Simulation summary

Ba2LaBiO6 in #12 / r2SCAN+rVV10 / shear elastic modulus: 43 GPa / modulus of elasticity in tension: 115 GPa
SrRuO4 in I41/a / DFT (r2SCAN) / shear elastic modulus: 27 GPa / modulus of elasticity in tension: 73 GPa
La2InSb4 in #115 / r2SCAN+rVV10 / shear elastic modulus: 32 GPa / modulus of elasticity in tension: 80 GPa
HgCd2O3 in C2/m / DFT (r2SCAN) / shear elastic modulus: 20 GPa / modulus of elasticity in tension: 55 GPa
ZnNiP4O12 in #15 / r2SCAN+U / shear elastic modulus: 42 GPa / modulus of elasticity in tension: 105 GPa
Ho2Pt2Cd3 in #65 / DFT (r2SCAN) / shear elastic modulus: 25 GPa / modulus of elasticity in tension: 68 GPa
Chevrel-phase Mo3Se4 / DFT (r2SCAN) / shear elastic modulus: 20 GPa / modulus of elasticity in tension: 50 GPa
Bi2CoMnO6 in #15 / r2SCAN+U / shear elastic modulus: 64 GPa / modulus of elasticity in tension: 165 GPa
gadolinium tungstate in #60 / r2SCAN+U / shear elastic modulus: 15 GPa / modulus of elasticity in tension: 40 GPa
Al8BiAs7 in #216 / DFT (r2SCAN) / shear elastic modulus: 42 GPa / modulus of elasticity in tension: 105 GPa
LuZnGaO4 in #160 / DFT (r2SCAN) / shear elastic modulus: 66 GPa / modulus of elasticity in tension: 176 GPa
NaTl2MoF6 in #225 / r2SCAN+U / shear elastic modulus: 23 GPa / modulus of elasticity in tension: 59 GPa